Computed values

Ge(110) with a monolayer of H (one on each outermost Ge atom), etch step (*Ge)(*GeH)2Ge• + BCl3(g) → (*Ge)(*GeH)2GeCl + BCl2(g) (the dangling bond taking Cl from BCl3), 1.36 nm² cell / HSE06-D3(BJ)//r²SCAN+rVV10 (remark: not checked against measurements) / energy of adsorption before reaction (negative = favourable): -0.43 eV / ΔE (separated reactants → separated products): 1.25 eV
α-cristobalite SiO2(101) with 4.9 single silanols per nm², reaction Mg-O-H* + AlMe3 → Mg-O-AlMe2* + CH4 (next cycle's ligand exchange; following O-H* + MgCp2 → O-Mg(C5H5)* + CpH and then O-Mg(C5H5)* + H2O → O-Mg(OH)* + CpH; the grafted Mg is bonded to two O and one OH of the surface), 1.63 nm² cell / RPBE//r²SCAN+rVV10 (remark: not checked against measurements; includes a rearrangement of the surface; other bonds change too; the reference surface relaxed to a lower form; the starting fragment isn't quite the equation's; the surface rearranged as it relaxed) / pre-reaction adsorption energy (negative = energetically favorable): -0.67 eV